Task: estimate the r2SCAN ΔSCF on HSE06 geometries result for a Si atom (bonded to 4 Si at 2.35 to 2.42 Å; 2.3 Å from the defect's centre; 7.8 Å into the Si from the other interface) at a Si vacancy (charge -1; spin moment 1 μB; 9.3 Å into the Si from the interface) in a stack of Si3N4 film on the Si(001) substrate (remark: atoms' shifts narrowly missed their lab check; one small model of the interface; the mean of any spin-split line; the frozen core made Si's shifts 12% too large in test molecules).
Answer: defect-induced shift in the Si 2p binding energy of the same atom -0.40 eV

Task: estimate the PBEsol ΔSCF on r2SCAN geometries result for the N–O complex (N_C–O_C) in 4H-SiC in P6_3mc (4H polytype, charge -1, on the C site with 4 Si at 1.89 Å and the C site with 4 Si at 1.88 to 1.90 Å, atom: Si with 1 O at 1.64 Å, 2 C at 1.87 to 1.89 Å and 2 Si at 2.34 to 2.64 Å, 1.6 Å from the defect) (remark: such values missed their lab check; the frozen core may make Si's shifts 10 to 20% too large).
Answer: Si 2p XPS chemical shift vs. the equivalent site in the defect-free crystal -0.76 eV and Si 2p XPS chemical shift vs. the mean of all silicon sites in the defect-free crystal -0.78 eV

Q: What does r2SCAN ΔSCF on HSE06 geometries give for a Si atom (bonded to 1 O at 1.62 Å and 3 Si at 2.33 to 2.35 Å; bonded to the added O; 2.8 Å into the Si from the Si/SiO2 interface at the channel's upper face) at interstitial O (charge 0; 3.5 Å into the Si from the Si/SiO2 interface at the channel's upper face) in a stack of HfO2/SiO2/Si(001) (remark: atoms' shifts narrowly missed their lab check; one small model of the interface; the frozen core made Si's shifts 12% too large in test molecules)?
A: The ΔEB(Si 2p) referenced to the mean EB inside the Si without the defect is 0.81 eV.

Task: estimate the r2SCAN ΔSCF on HSE06 geometries result for a Si atom (bonded to 4 C at 1.79 to 1.90 Å; bonded to the added C; 5.8 Å into the 4H-SiC from the interface at the Si face (0001) of 4H-SiC) at interstitial C (charge 0; spin moment 2 μB; 6.8 Å into the 4H-SiC from the interface at the Si face (0001) of 4H-SiC) in a stack of SiO2 on polar 4H-SiC surfaces (remark: atoms' shifts narrowly missed their lab check; one small model of the interface; the mean of any spin-split line; the frozen core made Si's shifts 12% too large in test molecules).
Answer: defect-induced shift in the Si 2p binding energy of the same atom -0.25 eV

Task: estimate the HSE06 ΔSCF result for a Si atom (bonded to 3 O at 1.63 to 1.68 Å and 1 Si at 2.58 Å; 1.4 Å from the defect's centre; 2.0 Å into the amorphous SiO2 from the interface) at an O vacancy (charge 0; 3.1 Å into the amorphous SiO2 from the interface) in a stack of a-Hf0.5Zr0.5O2/a-SiO2 stack (remark: atoms' shifts narrowly missed their lab check; one small model of the interface; the frozen core made Si's shifts 12% too large in test molecules).
Answer: EB − ⟨EB⟩ for Si 2p (average taken inside the amorphous SiO2 without the defect) -0.40 eV

Task: estimate the PBEsol ΔSCF on HSE06 geometries result for a Si atom (bonded to 1 F at 1.61 Å and 3 Si at 2.33 to 2.37 Å; bonded to the added F; 0.6 Å into the Si from the interface) at a Si dangling bond (backed by three Si, a model of the Pb1 centre) with added F (charge 0; at the interface) in a stack of nitrided SiO2 on Si(001) (remark: atoms' shifts narrowly missed their lab check; one small model of the interface; the frozen core made Si's shifts 12% too large in test molecules).
Answer: ΔEB(Si 2p) referenced to the mean EB inside the Si without the defect 1.03 eV, initial-state component of the Si 2p binding-energy shift, referenced to the average peak position inside the pristine silicon 0.55 eV and Si 2p final-state shift, referenced to the mean peak position in the interior of the pristine Si 0.48 eV

Q: What does r2SCAN ΔSCF on HSE06 geometries give for a Si atom (bonded to 1 Cl at 2.14 Å and 3 Si at 2.31 to 2.41 Å; bonded to the added Cl; 1.0 Å into the Si from the interface) at a Si dangling bond (backed by three Si) with added Cl (charge 0; at the interface) in a stack of HfO2 film on the Si(001) substrate (remark: atoms' shifts narrowly missed their lab check; one small model of the interface; the frozen core made Si's shifts 12% too large in test molecules)?
A: The defect-induced shift in the Si 2p binding energy of the same atom is 0.44 eV.

Q: What does r2SCAN ΔSCF on HSE06 geometries give for a Si atom (bonded to 4 O at 1.57 to 1.75 Å; 2.6 Å from the defect's centre; 1.1 Å into the amorphous SiO2 from the interface) at an O vacancy (charge +2; 1.9 Å into the amorphous SiO2 from the interface) in a stack of interface model of monoclinic HfO2(001) on a-SiO2 (remark: atoms' shifts narrowly missed their lab check; one small model of the interface; includes a wider rearrangement of the stack; the frozen core made Si's shifts 12% too large in test molecules)?
A: The defect-induced shift in the Si 2p binding energy of the same atom is 1.30 eV.